DFT results

Within r2SCAN+rVV10, an O atom (bonded to C and Zr; one of 4 alike) of intact adsorbed Zr(OMe)4 on hydroxylated α-Al2O3(0001), with 15.3 bridging OH per nm² (coverage 0.73 per nm²) is found to have a bond distance R(O–C) of 1.39 angstrom, a bond distance R(O–Zr) of 1.95 angstrom and a z coordinate relative to the highest non-hydrogen atom of the slab without adsorbate of 3.9 angstrom.
Within r2SCAN+rVV10, an O atom (in C5H7O2, which has no bond to the surface; bonded to C; accepting 2 H bonds from O; one of 2 alike) of reacted acetylacetone (enol) (split into C5H7O2 (with no bond to the surface) and H (on O)) on hydroxyl-terminated MgO(111) with 13.1 bridging OH groups per square nanometer (1.09 nm⁻² coverage) (remark: other products may be lower) is found to have a bond distance R(O–C) of 1.26 angstrom, a shortest H-bond length H···A (accepted from O) of 1.60 angstrom and a z coordinate relative to the highest non-hydrogen atom of the slab without adsorbate of 2.3 angstrom.
B on C's site next to O on C's site in C (space group Fd-3m) (charge -2, C1 symmetry) was studied in RPBE at r2SCAN's lattice, where its O–C bond length at the defect equals 1.357 angstrom and its B–O bond length at the defect equals 1.455 angstrom.
Within r2SCAN+rVV10, an O atom (in a molecule with no bond to the surface; bonded to C; accepting 2 H bonds from O) of intact adsorbed 2,2,6,6-tetramethyl-3,5-heptanedione (enol) on α-cristobalite SiO2(101) surface with 2.4 OSi(CH3)3 and 2.4 OH groups per nm² (0.61 nm⁻² coverage) (remark: one of several forms of this termination) is found to have a bond distance R(O–C) of 1.26 angstrom, a shortest H-bond length H···A (accepted from O) of 1.53 angstrom and a z coordinate relative to the highest non-hydrogen atom of the slab without adsorbate of -1.0 angstrom.
Within r2SCAN+rVV10, an O atom (bonded to C and Hf, and to Cu of the surface; one of 2 alike) of intact adsorbed Hf(OtBu)4 on bare Cu(111) (coverage 0.67 per nm²) is found to have a bond distance R(O–C) of 1.45 angstrom, a bond distance R(O–Hf) of 2.11 angstrom, a distance from adsorbate O to the bonded surface Cu atom of 2.05 angstrom and a z coordinate relative to the highest non-hydrogen atom of the slab without adsorbate of 2.3 angstrom.